| compound | symmetry | system | method | remark | result |
|---|---|---|---|---|---|
| triclinic C14H12F12I2N2 | P-1, No. 2 | - | LDA | doubtful | effective mass of electrons 1.76 mₑ |
| tetragonal Ta-W compound TaW7 | P4/mmm, No. 123 | (100) biaxial strain, ε = -1% | GFN1-xTB (tight binding) | - | strain energy 6.619 meV per atom; average of the two in-plane principal stresses (tension taken as positive) -6.733 GPa |